r2SCAN gives Rb$_2$AuInBr$_4$ [P2/m, no. 10] a harmonic mean of the directional hole effective masses of 1.203 m₀.
r2SCAN gives YScIn$_2$N$_4$ [C2/m, no. 12] (remark: doubtful) a harmonic mean of the directional hole effective masses of 0.436 m₀.
r2SCAN+D3(BJ) predicts that HfZr2S4Se2 [Cm] has a harmonic mean of the directional hole effective masses of 0.729 m₀, a max. Γ phonon freq. (computed cell) of 315.6 cm-1 and a mixing enthalpy with respect to P31m Hf$_3$S$_4$Se$_2$ and P31m Zr$_3$S$_4$Se$_2$ of 0.361 meV/atom.
PBEsol gives ZnC$_4$H$_4$S$_4$ [C2, no. 5] (remark: doubtful) a harmonic mean of the directional hole effective masses of 2.435 m₀.
HLE16 predicts that Cs$_2$SrCl$_4$ [I4/mmm, no. 139] (remark: doubtful) has a harmonic mean of the directional hole effective masses of 5.985 m₀.
r2SCAN gives Cs3RbCu2P2 [Pm] a harmonic mean of the directional hole effective masses of 1.028 m₀.
PBEsol gives CsRbMg$_2$Sb$_2$ [P4mm, no. 99] a harmonic mean of the directional hole effective masses of 0.467 m₀, a polycrystalline shear modulus in the Voigt-Reuss-Hill approximation of 12.64 GPa, a Young's modulus E in the Hill approximation of 31.39 GPa, a single-crystal elastic constant C11 of 49.46 GPa and a single-crystal elastic constant C12 of 7.06 GPa.
PBEsol predicts that GaAl$_4$P$_5$ [I$\bar{4}$, no. 82] has a harmonic mean of the directional hole effective masses of 0.318 m₀, a polycrystalline shear modulus in the Voigt-Reuss-Hill approximation of 47.05 GPa, a Young's modulus E in the Hill approximation of 119.5 GPa, a single-crystal elastic constant C11 of 139.6 GPa and a single-crystal elastic constant C12 of 54.86 GPa.
r2SCAN predicts that In$_5$AlP$_6$ [Pmm2, no. 25] has a harmonic mean of the directional hole effective masses of 0.229 m₀.
r2SCAN predicts that ZnAlPSe [R3m] has a harmonic mean of the directional hole effective masses of 0.334 m₀.
PBEsol gives SnTiF$_6$ [Fm$\bar{3}$m, no. 225] a harmonic mean of the directional hole effective masses of 0.635 m₀, a polycrystalline shear modulus in the Voigt-Reuss-Hill approximation of 16.82 GPa, a Young's modulus E in the Hill approximation of 45.99 GPa, a single-crystal elastic constant C11 of 134.3 GPa and a single-crystal elastic constant C12 of 19.27 GPa.
LDA gives YLuPBiO$_8$ [I$\bar{4}$m2, no. 119] (remark: doubtful) a harmonic mean of the directional hole effective masses of 5.721 m₀.
LDA gives K$_2$Mg$_2$SbP [P4mm, no. 99] (1/1 SL) (remark: doubtful) a harmonic mean of the directional hole effective masses of 0.559 m₀.
PBEsol+D3(BJ) gives Rb$_2$GaF$_5$ [P4/mmm, no. 123] (remark: doubtful) a harmonic mean of the directional hole effective masses of 3.891 m₀.
TASK predicts that NaGaPH [P3m1] (remark: doubtful) has a harmonic mean of the directional hole effective masses of 0.292 m₀.
mBEEF gives RbKTl$_2$Br$_2$Cl$_2$ [P2/m, no. 10] (remark: doubtful) a harmonic mean of the directional hole effective masses of 1.458 m₀.